We ran r2SCAN+D4 on V6MoSe14 (R3) and found that its density is 5.75 g/cm³ and its energy above competing phases is 24 meV/atom.

We ran r2SCAN+U+rVV10 on a (10-1)-oriented β-vanadium(V) oxide surface and found that its surface energy is 0.43 J/m².

We ran r2SCAN+U on Ni15InAlSi7O32 (Cm, no. 8) and found that its volume is 9.6 Å³ per atom.

We ran r²SCAN on Tb5ZrN6 (C2/m, no. 12) (remark: 4f levels left out) and found that its calculated band gap is 0.00 eV.

Measurements on Pb2O3 (monoclinic, P21/c) find a density of 9.95 g/cm³. We ran r2SCANh on lead sesquioxide (R-3, no. 148) and found that its calculated least direct gap is 3.28 eV, its calculated band gap with spin-orbit coupling is 2.82 eV, its density is 8.50 g/cm³ and its energy above competing phases is 31 meV/atom.

We ran G0W0 from r2SCAN (with r2SCAN's spin-orbit coupling added) on Be3WN4 (Pmn2_1, no. 31) and found that its calculated least direct gap by G0W0 with spin-orbit coupling is 4.69 eV and its calculated excess of the least direct gap over the band gap by G0W0 with spin-orbit coupling is 0.28 eV.

When Zn18GaHf5Zr15N40 (P1) is calculated with r²SCAN, the shear modulus is 86 GPa and the Young's modulus is 222 GPa.

When SbAsTeSeS (P2_1/c, no. 14) is calculated with the study of doping limits (r2SCAN+rVV10, against HSE06's band edges), the p-type doping limit above the valence-band top is -0.05 eV.

We ran r2SCAN+rVV10 on LiIn2AsSe2 (I-4m2, no. 119) and found that its calculated band gap is 1.05 eV.

We ran r2SCAN+U+rVV10 on Cu5Al5SiO12 (Pm, no. 6) and found that its bulk modulus is 135 GPa.

We ran r2SCAN+rVV10 on Mg5Al2Te8 (I-4m2, no. 119) and found that its volume is 32.8 Å³ per atom.

When BiScO4 (I4_1md, no. 109) is calculated with HSE, the calculated least direct gap is 1.36 eV.

We ran r²SCAN on TaAlB4 (Immm, no. 71) and found that its formation energy is -0.36 eV per atom.

When Zr2Cu2GeSi (Cmcm, no. 63) is calculated with r²SCAN, the mean energy of a set of vacancies is 2.40 eV.

When ZnNiP2S6 (P2/m, no. 10) is calculated with r2SCAN+rVV10, the magnetic moment is 0.00 μB per atom.

We ran HSE on zinc germanium nitride (I-42d, no. 122) and found that its magnetic moment is 0.00 μB per atom.

We ran r²SCAN on interstitial He in Al4CO4 (Cmc21) and found that its binding energy of one added He atom is -0.31 eV, its volume that one added He atom takes up is 1.2 Å³ and its change of the cell's net moment with one He atom added is 0.00 μB.

When a (001)-oriented Zr6Zn7Al13 surface (Cmmm, no. 65) is calculated with r²SCAN, the surface energy is 1.71 J/m².

When a (112)-oriented Lu3Pd5 surface (Cmcm, no. 63) is calculated with r2SCAN+rVV10, the work function is 3.60 eV.

When Cu2MgSiSe3S (Pmn21) is calculated with r2SCAN+rVV10, the magnetic moment is 0.00 μB per atom.

When Cs6InGaNb8W8O48 (P1, no. 1) (gap: HSE06, wavelength: 589, thickness: 500) is calculated with an independent-particle absorption spectrum (r2SCAN+U, shifted to HSE06's gap), the calculated height of the onset of absorption above the band gap is 0.07 eV, the refractive index at 589 nm is 2.28 and the birefringence at 589 nm is 0.063.

When a neutral N vacancy in AuScHf2N2 (P63/mmc) (N-rich) is calculated with DFT-LDA, the formation energy is 4.94 eV.

When cadmium silicon phosphide (I-42d, no. 122) is calculated with r2SCAN+rVV10, the shear modulus is 42 GPa and the Young's modulus is 109 GPa.

We ran r²SCAN on a (001)-oriented La2Y5Hf6N15 surface (C2/m, no. 12) and found that its surface energy is 1.69 J/m².

We ran r²SCAN on Hf2Sn (Pnma, no. 62) and found that its shear modulus is 57 GPa and its Young's modulus is 148 GPa.

We ran r²SCAN on Ba2EuZn2 (I4/mmm, no. 139) and found that its largest atomic moment is 6.91 μB, its magnetisation is 0.00 T, its size of the spin polarisation at Fermi level is 0.00 % and its lead of parallel spins over the best other order is -63 meV per magnetic atom.

Measurements on ThAl3 (hexagonal, P63/mmc) find a density of 6.14 g/cm³ (powder, experimental density; X-ray density is identical). We ran r²SCAN on ThAl3 (Pm-3m, no. 221) and found that its density is 6.02 g/cm³, its cohesive energy is 4.48 eV/atom and its states at Fermi level is 0.482 per eV per atom.

We ran r²SCAN on Ca6RuPd2 (P-62m, no. 189) and found that its density is 3.92 g/cm³, its energy above competing phases is 98 meV/atom, its cohesive energy is 3.28 eV/atom and its states at Fermi level is 0.48 per eV per atom.

We ran r²SCAN on Ba9Ni4Sn5O27 (R-3m, no. 166) and found that its volume is 14.2 Å³ per atom.

When Bi10PdO9Br10 (P-4, no. 81) is calculated with r2SCAN+rVV10, the calculated band gap is 1.17 eV.

We ran HSE on AgTa3V2O13 (Cm, no. 8) and found that its calculated band gap is 3.62 eV.

We ran r²SCAN on Ca2MgZnAs2Se (R3m, no. 160) and found that its shear modulus is 40 GPa and its Young's modulus is 97 GPa.